Computed values

Ag2TlAsS4 (No. 23) | v2-sregTM | average electron effective mass: 1.05 mₑ
MgCuAgI4 (No. 82) | GFN1-xTB (tight binding) | average electron effective mass: 0.44 mₑ
Al4PN3 (No. 221) | r2SCAN | average electron effective mass: 0.28 mₑ
Sn4GeS4Se6 (Cm) | LDA | average electron effective mass: 0.38 mₑ
CuBi3O6 (No. 10) | PBEsol (remark: doubtful: two programs disagree under PBEsol) | average electron effective mass: 1.36 mₑ
Rb6TeSe5 (P31m) | PBEsol | average electron effective mass: 0.26 mₑ
Hf2SnS6 (No. 162), sheet, 1 layer | r2SCAN+D3(BJ) | average electron effective mass: 0.38 mₑ
CrGaSe3 (P21/m), sheet, 1 layer | r2SCAN (remark: doubtful) | average electron effective mass: 1.07 mₑ